{"compound": "ZnScGaO4", "space_group": "P2/m", "method": "HSE06 with spin-orbit coupling where it matters, at 300 K", "density-of-states mass of the electrons in HSE06 [mₑ]": 0.37}
{"compound": "Lu14ZrTe18", "space_group": "P1, No. 1", "method": "r²SCAN+rVV10", "computed band gap [eV]": 0.00}